DFT results

formula, symmetry, functional, theoretical band gap E_g [eV]
F2Na5PS4, "Amm2, #38", HSE06, 3.66
BaPt2Sn2, C2/m, r2SCAN, 0.00
ordered KTe0.5Se1.5, "P2_1/c, #14", HSE06, 2.62
CaSi7P10, P1, HSE06, 1.59